Computed values

The (001) face of VP2O7 (#2) (on: cation) was studied in DFT (r2SCAN), where its adsorption energy E_ads of H2O on a surface metal or metalloid cation equals -1.53 eV, its adsorption energy E_ads of NH3 on a surface metal or metalloid cation equals -1.80 eV and its adsorption energy difference (H2O minus NH3) at a metal or metalloid cation site equals 0.27 eV.
The (10-10) face of CrV3O9 (#194) (on: cation) was studied in DFT (r2SCAN), where its adsorption energy E_ads of H2O on a surface metal or metalloid cation equals -1.61 eV, its adsorption energy E_ads of NH3 on a surface metal or metalloid cation equals -1.89 eV and its adsorption energy difference (H2O minus NH3) at a metal or metalloid cation site equals 0.29 eV.
Within r2SCAN+U, the (01-12) face of Fe2(SeO4)3 (#148) (on: cation) is found to have an adsorption energy E_ads of H2O on a surface metal or metalloid cation of -1.34 eV, an adsorption energy E_ads of NH3 on a surface metal or metalloid cation of -1.64 eV and an adsorption energy difference (H2O minus NH3) at a metal or metalloid cation site of 0.30 eV.
The (103) face of Ti2O3 (#71) (on: cation) was studied in r2SCAN+U (remark: with the H2O split), where its adsorption energy E_ads of H2O on a surface metal or metalloid cation equals -0.96 eV and its adsorption energy difference (H2O minus NH3) at a metal or metalloid cation site equals 0.09 eV.
The (10-10) face of WO3 (#165) (on: cation) was studied in DFT (r2SCAN), where its adsorption energy E_ads of H2O on a surface metal or metalloid cation equals -1.11 eV and its adsorption energy difference (H2O minus NH3) at a metal or metalloid cation site equals 0.44 eV.
The (111) surface of Mo2O3 (Ia-3) was studied in r2SCAN+U (remark: with the H2O split), where its adsorption energy E_ads of H2O on a surface metal or metalloid cation equals -1.33 eV and its adsorption energy difference (CO minus H2O) at a metal or metalloid cation site equals 0.28 eV.
Within DFT (r2SCAN), the (001) face of AuSbTeO6 (#5) (on: cation) is found to have an adsorption energy E_ads of H2O on a surface metal or metalloid cation of -1.29 eV, an adsorption energy E_ads of NH3 on a surface metal or metalloid cation of -2.12 eV and an adsorption energy difference (H2O minus NH3) at a metal or metalloid cation site of 0.83 eV.